According to DFT (r2SCAN), Hf₃CuO (space group Cmcm) has a theoretical density of 12.97 g/cm³, an energy relative to competing phases of 31 meV per atom, a cohesive energy Ec of 6.37 eV per atom and an electronic DOS g(EF) of 0.77 per eV per atom.
According to PBEsol+DMFT at 600 K with a fixed double counting, skutterudite NiAs₃ has a magnetic-ion contribution to the states at the poorer edge of the DMFT gap (0 if there is no gap or a wide band sets it) of 0.00 %.